* 4H-SiC (P63mc), As on Si's site next to Sc on Si's site, 4H polytype, charge +1, spin 1/2, on the hexagonal site of Si and the quasi-cubic site of Si, about Cs symmetry, nucleus: As with 4 C at 1.88 to 1.94 Å, part of the defect, 5.11 Å from the atom with the most spin: DFT-HSE06 (remark: the isotropic part lacks core polarization; in a test radical the isotropic part was over 25% off the all-electron value) isotropic ⁷⁵As hyperfine coupling a 0.61 MHz, axial ⁷⁵As hyperfine coupling b (A∥ = a + 2b) 0.18 MHz
* [Ce(NO₃)(H₂O)₇]²⁺(aq) ⇌ [Ce(NO₃)(OH)(H₂O)₆]⁺(aq) + H⁺(aq), ligand, in any protonation state: nitrate: r²SCAN-D4/SMD//B3LYP-D4 with 12 explicit outer waters (remark: the same calculation in ωB97M-V/SMD missed its lab check; the method's mean absolute error on like measurements is 2.6 log units; Ce's f orbital was held fixed, which can move it by several kJ/mol) pKa at 25 °C 7.5
* the reaction (CH3)3CNH2* → (CH3)3CNH* + H* on Mo(110) precovered with 2.9 (CH3)3CN per nm², 1.75 nm² cell: harmonic transition-state theory on RPBE//rev-vdW-DF2 (remark: may be too fast, as any rise to the separated fragments isn't counted) log10 of the reaction probability per collision from the gas (300 °C, if the layer doesn't block it) -25.4
* reaction AlI* → Al* + I* on Al/Cu-terminated θ-CuAl2(101): harmonic transition-state theory on optB88-vdW//rev-vdW-DF2 (remark: the same calculation in rev-vdW-DF2 missed its lab check on barriers) log10 of the forward rate constant in s⁻¹ (200 °C) 9.6, log10 of the forward rate constant in s⁻¹ (300 °C) 10.1, log10 of the forward rate constant in s⁻¹ (400 °C) 10.4, log10 of the backward rate constant in s⁻¹ (300 °C, per site at unit coverages) 8.8, log10 of the reaction probability per collision from the gas (300 °C) 0.0
* Ir (Fm-3m), Mn-N pair (Mn on Ir's site and interstitial N), 108-site supercell: PBEsol on rescaled r²SCAN geometries (remark: not checked against measurements; the functionals find different magnetic states) binding energy (of the most stable configuration found, positive if they attract) 0.766 eV
* rutile GeO2 (P42/mnm) with Cl on 3.12% of the O sites (2.2×10²¹ cm⁻³), periodic array of neutral dopants, at the undoped r2SCAN lattice, no spin-orbit coupling: LAK on r²SCAN geometries (remark: the same calculation in HSE06 missed its lab check) calculated change in the band gap (undoped host with as many electrons in jellium) 0.006 eV, rise of the absorption edge (undoped host with as many electrons in jellium) 1.858 eV, optical effective mass (undoped host with as many electrons in jellium) 0.551 m_e, unscreened plasma energy (undoped host with as many electrons in jellium) 2.37 eV
* diamond-cubic Ge (Fd-3m), As on Ge's site next to P on Ge's site, net spin 1 μB at charge +1 and 0 μB at charge 0, in a metastable form at charge 0: DFT-HSE06 (remark: the pair isn't bound at some charges; such barriers missed their lab check, and real ones can be far lower) Marcus capture barrier (electron capture at charge +1) 0.07 eV, classical capture barrier from the configuration-coordinate curves (hole capture at charge 0) 0.09 eV, Marcus capture barrier (hole capture at charge 0) 0.11 eV
* α-quartz silica (P3₂21), magnesium-lithium pair (Mg_Si–Liᵢ), charge 0, spin 1/2, about C1 symmetry, nucleus: Si with 4 O at 1.60 to 1.63 Å, 3.73 Å from the atom with the most spin: DFT-HSE06 net spin on the atom (in its Voronoi cell) 0.000 electrons, net d spin on the atom (in its PAW sphere) 0.001 electrons
* amorphous In-Ga oxide (In:Ga = 1:5), Ga atom (bonded to 5 O at 1.88 to 2.00 Å) (the lower in coupling of 2 such), defect-free, quenched sample 5: DFT-r2SCAN (remark: such values missed their lab check; a learned potential made the glass) quadrupole coupling C_Q of ⁷¹Ga 10.1 MHz, field-gradient asymmetry η 0.68
* 3-atom Re nanocluster on the Si(100)-(2×1) surface whose dimer atoms are each terminated by one H, putative ground state, reactive adsorption included: DFT-PBEsol (remark: the same calculation in r2SCAN+rVV10 missed its lab check; may include a change of the surface itself; an atom lies within the surface; it reacts with the surface, and a lower structure may well be missing) energy per atom relative to the bulk metal 2.03 eV, binding energy per atom against free atoms (positive if bound) 6.76 eV
* rearranged form of amorphous InGaZnO4 with OH, then modified (OH replaced by Cl: 5.2 per nm²), recoil ejection of GaCl from the surface, kick along the outward normal to the group GaCl as a whole with ligands that it shared with its neighbours, which has 3 Ga-O and 1 Cl-In bonds to the surface and whose Ga lies 3.27 Å below the highest atom, 1.16 nm² cell at 0 K, one trajectory after a recoil of 15.49 eV: r²SCAN molecular dynamics (remark: a learned potential made the glass) greatest force pulling the GaCl back 6.44 eV/Å, rise of the GaCl at the greatest force 1.04 Å, angle of its flight from the normal (as the GaCl comes clear) 44 degrees, kinetic energy of its lateral motion (as the GaCl comes clear) 1.71 eV, kinetic energy of its rotation and vibration (as the GaCl comes clear) 0.05 eV, kinetic energy of the slab (as the GaCl comes clear) 1.94 eV
* SiI2OC(CH3)(CHC(CH3)(O)) adsorbed on Ni/Si-terminated NiSi(010) (axes b < a < c): rev-vdW-DF2 shortest bond from adsorbate C to surface Si 2.04 Å, shortest bond from adsorbate O to surface Si 1.68 Å, shortest bond from adsorbate C to surface Ni 2.23 Å, shortest bond from adsorbate Si to surface Si 2.31 Å, shortest bond from adsorbate I to surface Ni 2.74 Å, longest C-C bond length within the adsorbate 1.53 Å
* amorphous Ga-Zn oxide (Ga:Zn = 5:1), O atom (bonded to 2 Ga and 1 Zn; 3.57 Å from the defect) at interstitial H (charge -1; as H on metal; nearest metals Ga at 1.7 Å, Zn at 1.7 Å, Ga at 3.0 Å, Ga at 3.1 Å and Ga at 3.2 Å): DFT-r2SCAN (remark: not checked against measurements; a learned potential made the glass; usually not the lowest form at this charge; includes a lasting rearrangement of the glass; without the cell's charged background, about 0.2 eV higher per unit of positive charge; with the core hole its sign may differ) initial-state O 1s binding-energy shift (relative to its element's mean in the defect-free film) -0.22 eV, initial-state O 1s binding-energy shift (relative to the same atom without the defect) -0.03 eV
* F impurity in the Σ5 (001) twist GB of fcc Cu, one solute per 0.64 nm² of boundary area: RPBE (remark: only its sign in r2SCAN was checked against measurements) Rice-Wang change in the work of separation per solute atom (negative if embrittling) (solute left where the cleavage finds it) -1.43 eV
* the aqueous cleavage of the Y-O bond of YCl2(H2O)-OY(OH)2(H2O) (a cluster model of Y2O3) by OH⁻, 3 further explicit waters, etchant at 1 mol/L, hydrolysis: PBE0-D3(BJ)/SMD//B3LYP-D4 (remark: this method missed its lab check; the change with temperature is unreliable; the metal has fewer neighbors than in many solids, so may react far more easily than its film; the metal may hold too few waters; ωB97M-V's barriers on metals are below measured ones; forms with a further bridge, which can be much lower, were left out) log10 of the Eyring rate per bond in s⁻¹ (80 °C, 1 mol/L of etchant) 5.3
* HfO₂ (amorphous, bare surface), surface Hf atom (bonded to 5 O, and to O of the adsorbate; 1.9 Å below the adsorbate-free surface's top heavy atom) beside reacted H2O (split into OH (on Hf) and H (on O)), adsorbate coverage of 0.84 per nm²: r²SCAN ΔSCF on r²SCAN+rVV10 geometries (remark: its lab check passed, but had no case like this; one small patch, and a learned potential made the glass; its calibration, in a metal, may not carry over; other products may be lower; less sure for a transition metal in a compound) core-level Hf 4f7/2 binding energy (from the vacuum level of the adsorbate-free surface, calibrated to one measured line) 21.67 eV